First-principles data

MnGeCl4 in C2/m, neutral Va_Mn, 36 atoms per supercell, pure elements as reference | r2SCAN (remark: doubtful: it includes the strain energy of another functional's geometry) | E_form: 3.53 eV